[r2SCAN+rVV10 on rescaled rev-vdW-DF2 geometries] Sb replacing one Rh atom at a depth of 0.8 Å in Si-terminated RhSi(011) (MnP structure), cell edges b₀ < a₀ < c₀, Sb sits off the site in the optimized structure (remark: the same calculation in rev-vdW-DF2 missed its lab check on pure metals): substitution energy E_sub with SbH3 gas minus 3/2 H2 as the Sb reservoir and solid Rh as the Rh reservoir = 0.26 eV
[HSE06 ΔSCF on r2SCAN+rVV10 geometries] clean monoclinic HfO2(-111) surface, Cl atom (bonded to Hf of the surface) of the adsorbed product of the step HfCl3* → HfCl2* + Cl* (earlier: HfCl4 dissociates at its bond to Cl), adsorbate coverage of 0.76 per nm² (remark: not checked against measurements; the product may have lower forms): Cl 2p3/2 core-electron binding energy shift (ΔCEBE) relative to Cl bound to Hf in an isolated HfCl4 molecule = -3.44 eV
[HSE06 on r2SCAN geometries] amorphous oxide with a metal composition of In:Ga:Zn = 1:3:2, O atom (bonded to 2 In and 1 Zn at 1.89 to 2.18 Å), pristine, quenched model 1 (remark: such values missed their lab check; a learned potential made the glass): C_Q(¹⁷O) = -2.24 MHz
[LAK on r2SCAN geometries] amorphous oxide with a metal composition of In:Ga:Zn = 10:1:1, O atom (neighbours Ga at 1.90 Å (which has 4 O), In at 2.10 Å (5 O), In at 2.22 Å (5 O), In at 2.32 Å (6 O); 2.71 Å from the defect) at an O vacancy holding one H (charge +1; as H on metal; the missing O was bonded to 3 In; nearest metals In at 2.1 Å, In at 2.3 Å, In at 2.4 Å, In at 2.9 Å and Zn at 3.2 Å) (remark: such values missed their lab check; a learned potential made the glass): C_Q(¹⁷O) = 3.17 MHz, electric-field-gradient (EFG) asymmetry η = 0.14
[LAK + Landauer transport] stacking fault on (1 1 0) with displacement vector 1/4[1 -1 1] in C11b MoSi2 (remark: the same calculation in r2SCAN missed its lab check on pure metals' clean boundaries; sensitive to the cell, as the crystal has few channels): resistance–area product (RA) = 54.7 fΩ m², R̄ = 85.2 %, Landauer conductance divided by cross-sectional area = 0.01556 ×10¹⁵ S/m²
[r2SCAN+rVV10] bare W(110), reaction Ru(tmm)(CO)3 → Ru(tmm)(CO)2* + CO* (Ru(tmm)(CO)3 = tricarbonyl(trimethylenemethane)ruthenium) at a full inhibitor layer of 3-hexyne (bound by hexyne → C6H9* + ½ H2; 3.4 per nm²), 1.48 nm² cell: atoms-in-molecules (AIM) charge of the reacting W atom at the transition state = 0.30 e, atoms-in-molecules (AIM) charge of the reacting Ru atom at the transition state = 0.81 e, atoms-in-molecules (AIM) charge of the reacting C atom at the transition state = 0.95 e
[DD-RSH-CAM] ZnTe, Si interstitial (remark: the guest may have taken a host atom's site): distance between Si and its nearest neighbor Zn in the -2 charge state = 2.31 angstrom
[transition-state theory on rev-vdW-DF2 on r2SCAN+rVV10 geometries] Si32P4O74 model of phosphosilicate glass with one phosphorus atom per eight silicon atoms, one HF molecule (remark: not checked against measurements; the glass is a bond-switching model; uncertain by an order of magnitude or more; a real film may be far more permeable; in some cells a lower path may be missing): median log10 gas permeability over 5 cells (mol·m⁻¹·s⁻¹·Pa⁻¹, dilute limit, 200 °C) = -15.4, median log10 gas permeability over 5 cells (mol·m⁻¹·s⁻¹·Pa⁻¹, dilute limit, 400 °C) = -15.1, median log10 gas permeability over 5 cells (mol·m⁻¹·s⁻¹·Pa⁻¹, dilute limit, 900 °C) = -14.8
[rev-vdW-DF2//r2SCAN+rVV10] amorphous SiO2 with 4.1 Si-CH3 per nm², etch step (*O)2Si(CH3)2 + HCl(g) → (*O)SiCl(CH3)2 + *OH (HCl breaking the Si-O back bond), at the Si that starts bonded to O at 1.64, O at 1.65, C at 1.84 and C at 1.85 Å, whose 1.65 Å bond breaks, 1.45 nm² cell (remark: not checked against measurements; may include the release of crowding strain; one patch of a glass that a learned potential made; one site of one small amorphous model): energy of reaction (infinitely separated reactants to product) = 0.35 eV
[harmonic transition-state theory on rev-vdW-DF2] Cl atom transfer from adsorbed WCl3 to the Si-terminated (112) surface of tetragonal WSi2, leaving WCl2* (remark: this method missed its lab check on barriers): log10 of the forward rate constant in s⁻¹ at 200 °C = 12.2, log10 of the forward rate constant in s⁻¹ at 300 °C = 12.3, log10 of the forward rate constant in s⁻¹ at 400 °C = 12.3, log10 of the site-normalized backward rate constant in s⁻¹ at unit coverages, 300 °C = 8.5
[HSE06 on r2SCAN+rVV10 geometries] layered hexagonal (held flat) AlN with Sc on 16.7% of the cation sites, clamped to the wurtzite phase's (0001) plane at 0% biaxial strain, one quasi-random Al40Sc8N48 cell (remark: not checked against measurements): highest occupied eigenvalue with the wurtzite film's set to zero (anion alignment) = 1.55 eV, conduction band minimum relative to that of the wurtzite film, aligned at the anions = -0.41 eV
[ωB97M-V//r2SCAN+rVV10] amorphous Si3N4 with surface densities of 4.3 NH2 and 4.3 NH per nm², iodoethane adsorbed, simulation cell cross-section 1.16 nm² (remark: not checked against measurements; one patch of a glass that a learned potential made; the slab has a lower form): E_ads of the molecule (negative = bound) = -0.62 eV